compound, space group, theory, average O-site bond length (3 nearest neighbors) [angstrom]
HgAlInO2Se2, C2, GGA-PBE, 2.234
GaNbO4, P2/m, PBE+D3(BJ), 2.025